DFT results

Crystal, Space group, System, Functional, Remark, Result
NbWO4, "Cmmm, No. 65", -0.8% uniaxial strain parallel to [010], PET-OMAD-S (machine-learned potential), -, ΔE vs. the undeformed cell 1.152 meV per atom; axial stress under uniaxial loading (tensile positive) -4.126 GPa
Ru2Pt, "C2/m, No. 12", "[001], [010] shear strain component = +4.5%", MACE-MPA-0 (machine-learned potential), -, ΔE vs. the undeformed cell 14.81 meV per atom; shear stress component 7.276 GPa
γ-TiCu, -, "ε = -3% along [001], all other strain components zero", PET-OMAD-S (machine-learned potential), -, ΔE vs. the undeformed cell 8.222 meV per atom; axial stress under uniaxial loading (tensile positive) -6.643 GPa
ordered SnS0.75Se0.25, "Cmmm, No. 65", "biaxially strained by +2.25% in the (001) plane, cell otherwise fixed", LDA, -, ΔE vs. the undeformed cell 10.61 meV per atom; mean in-plane stress σ∥ (positive = tensile) 3.026 GPa
Cs6OCl4, "R-3c, No. 167", "ε = +1.6% along [11-20], all other strain components zero", PET-OMAD-S (machine-learned potential), -, ΔE vs. the undeformed cell 0.593 meV per atom; axial stress under uniaxial loading (tensile positive) 0.310 GPa
Zn4ZrSb2As2, P4/mmm, -1.5% biaxial strain in the (001) plane, PET-OMAD-S (machine-learned potential), -, ΔE vs. the undeformed cell 3.090 meV per atom; mean in-plane stress σ∥ (positive = tensile) -1.527 GPa
LiCdPO4, "I-4, No. 82", +1.6% (110) biaxial strain, GGA-PBE, -, ΔE vs. the undeformed cell 1.522 meV per atom; mean in-plane stress σ∥ (positive = tensile) 1.301 GPa
HfTa2Nb2N5, "I4mm, No. 107", -0.8% (001) biaxial strain, MACE-MPA-0 (machine-learned potential), -, ΔE vs. the undeformed cell 2.713 meV per atom; mean in-plane stress σ∥ (positive = tensile) -4.991 GPa
ordered Mg0.25Zn0.75S, "P3m1, No. 156", "biaxially strained by +1.5% in the (0001) plane, cell otherwise fixed", PET-OMat-S (machine-learned potential), -, ΔE vs. the undeformed cell 4.313 meV per atom; mean in-plane stress σ∥ (positive = tensile) 2.139 GPa
ordered Si0.5Ge0.25Sn0.25, "P3m1, No. 156", +1.5% (0001) biaxial strain, GGA-PBE, -, ΔE vs. the undeformed cell 5.029 meV per atom; mean in-plane stress σ∥ (positive = tensile) 2.158 GPa
ordered Ga0.5Al0.5Sb, "P3m1, No. 156", "biaxially strained by -1.5% in the (10-10) plane, cell otherwise fixed", PET-OMAD-S (machine-learned potential), -, ΔE vs. the undeformed cell 4.974 meV per atom; mean in-plane stress σ∥ (positive = tensile) -1.916 GPa
Mg2CdZnO4, "P3m1, No. 156", +3.6% (11-20) biaxial strain, GGA-PBE, -, ΔE vs. the undeformed cell 17.86 meV per atom; mean in-plane stress σ∥ (positive = tensile) 6.211 GPa
ordered Sn0.5Ge0.5Se2, -, "2D sheet, -2.4% in-plane biaxial strain", GGA-PBEsol, -, ΔE vs. the undeformed cell 14.26 meV per atom; mean in-plane 2D stress (positive = tensile) -2.481 N/m
ideal β-cristobalite SiO2, -, -1.2% uniaxial strain parallel to [111], Vashishta (force field), -, ΔE vs. the undeformed cell 0.521 meV per atom; axial stress under uniaxial loading (tensile positive) -0.763 GPa
Sc2GaN3, I4/mmm, -2.4% uniaxial strain along [001], GGA-PBEsol, -, ΔE vs. the undeformed cell 6.173 meV per atom; axial stress under uniaxial loading (tensile positive) -7.754 GPa
ordered Ge0.5Si0.5O2, "I4_1md, No. 109", -1% uniaxial strain parallel to [110], MACE-MPA-0 (machine-learned potential), -, ΔE vs. the undeformed cell 0.650 meV per atom; axial stress under uniaxial loading (tensile positive) -2.323 GPa
Ti2Pt2GeSi, "P-4m2, No. 115", +1.5% (001) biaxial strain, GGA-PBEsol, -, ΔE vs. the undeformed cell 4.619 meV per atom; mean in-plane stress σ∥ (positive = tensile) 3.024 GPa
L10 TiAl, -, -1% uniaxial strain parallel to [100], MACE-MPA-0 (machine-learned potential), -, ΔE vs. the undeformed cell 0.862 meV per atom; axial stress under uniaxial loading (tensile positive) -1.724 GPa
RuCo3Si4, "R3, No. 146", "biaxially strained by +3% in the (0001) plane, cell otherwise fixed", GGA-PBE, doubtful, ΔE vs. the undeformed cell 28.24 meV per atom
Hf2Ti2AlN3, "P6_3/mmc, No. 194", "biaxially strained by +2% in the (0001) plane, cell otherwise fixed", PET-MAD-S 1.6 (machine-learned potential), -, ΔE vs. the undeformed cell 12.33 meV per atom; mean in-plane stress σ∥ (positive = tensile) 7.541 GPa
SnGe3S2Se2, Pm, "+1.6% biaxial strain in the (001) plane, other dimensions held", rev-vdW-DF2, -, ΔE vs. the undeformed cell 3.138 meV per atom; mean in-plane stress σ∥ (positive = tensile) 1.381 GPa
RuCo2Cu, "Imm2, No. 44", -4.5% uniaxial strain parallel to [010], SevenNet-0 (machine-learned potential), -, ΔE vs. the undeformed cell 13.56 meV per atom; axial stress under uniaxial loading (tensile positive) -8.456 GPa
TiTaAl2, "P3m1, No. 156", -2.4% (0001) biaxial strain, SevenNet-l3i5 (machine-learned potential), -, ΔE vs. the undeformed cell 6.907 meV per atom; mean in-plane stress σ∥ (positive = tensile) -2.863 GPa
TaNb2N3, "Amm2, No. 38", "ε = +2% along [100], all other strain components zero", MACE-MPA-0 (machine-learned potential), -, ΔE vs. the undeformed cell 7.475 meV per atom; axial stress under uniaxial loading (tensile positive) 11.08 GPa